crystal	system	theory	remark	charge state stable for all Fermi levels in the Ge band gap [e]
Ge dangling bond (backed by three O) with P in place of the Ge near the interface of nitrided GeO2 on Ge(001)	within non-crystalline GeO2, 5.1 Å from interface no. 1	HISS	one site in one model; shallow levels aren't counted	0.00
a Ge dangling bond (backed by three Ge) with added H near the interface of HfO2 on Ge(001)	0.6 Å into the Ge from interface 2, the lower (001) face of Ge against HfO2	HSE06	one site in one model; shallow levels aren't counted; a lower structure may be missing	0.00